DFT results

According to HSE12, Lu2Se3 (space group C2/c) has a volume per atom of 27.3 Å3/atom.
At the DFT-PBEsol level, GaAlNP (space group No. 160) shows a volume per atom of 15.4 Å3/atom.
According to MACE-MPA-0 (machine-learned potential), Mg4IrAgGe2 (space group No. 187) has a volume per atom of 18.5 Å3/atom.
According to DFT-HSE06, BaSr2NiSi2O8 (space group No. 164) has a volume per atom of 13.1 Å3/atom.